First-principles data

Zr8NbMoGa6 (I-42m, #121) by r2SCAN+SOC → formation energy from the elements -0.56 eV per atom
PtPd5GeSi2 (010) surface (Amm2, #38), 16.7 Å thin film by v2-sregTM → electronic density of states near the Fermi level (within about 0.2 eV) 0.221 states/eV per atom
InAlAsSb (R3m), (11-20) surface, 4.3 Å film by HISS → ionization potential 5.79 eV
Rh3IrGe4 (Pm, #6), neutral missing germanium atom (site 4 of 4), 32-atom simulation cell, with respect to the elemental phases by HSE06 (remark: doubtful: it includes the strain energy of another functional's geometry) → formation energy 3.59 eV
Be13AsTe12 (P-1, #2), intermediate pair configuration by HSE06+D3(BJ) → computed widest gap in the density of states around EF 2.214 eV, computed energy gap between occupied and unoccupied states 0.000 eV
CsBaIrH6 (F-43m) by WC (remark: doubtful) → electron band mass 1.25 mₑ
Zr4Zn3Al (110) surface (P4/mmm, #123), 4.3 Å thin film by LDA → workfunction 3.82 eV
Mg2Cd3STe4 (Imm2) by SevenNet-0 (machine-learned potential) → bulk modulus 36 GPa
Co2Ni5Pd (Pm, #6) by EAM (force field) → transverse sound velocity vt of the polycrystalline aggregate 2.709 km s⁻¹, Debye temperature (elastic) 399.9 K
La2Rh3Ge (R-3m, #166), indium dopant on a germanium site, 1-in-4 replacement by r²SCAN → lattice parameter a 5.764 Å, lattice parameter c 12.10 Å, average distance from the dopant site to its 6 nearest neighbors 2.702 Å, per-atom volume change ΔV/V0 1.972 %
Cu5Al4 (I4/mmm, #139) by PET-MAD-S 1.6 (machine-learned potential) → formation energy from the elements -0.15 eV per atom
ordered Mg0.6Hg0.4Se (I-4m2, #119) by PBEsol → softest optical mode frequency at q = 0 (negative if unstable) 19.84 1/cm
KBa3Ru2O9 (P-3m1, #164), sulfur dopant on an oxygen site (5-fold site), 1-in-18 replacement by PBEsol+DMFT (remark: not the ground state) → maximum long-time d-shell magnetic moment in the paramagnetic phase 2.022 μ_B, largest instantaneous d-electron local moment 2.450 μ_B
TiNbO4 (110) surface (I41md, #109), 9.4 Å thin film by HSE06 → computed bandgap 0.93 eV
Sc3Ni2In4 (P-6, #174), lead dopant on an indium site (11-fold site), 1-in-12 replacement by optPBE-vdW → electronic density of states near the Fermi level (within about 0.4 eV) 0.445 states/eV per atom
NbW3Se8 (Imm2), Sb substituting for W (site 1 of 2), 1 in 6 by r²SCAN → electronic density of states near the Fermi level (within about 0.4 eV) 0.205 states/eV per atom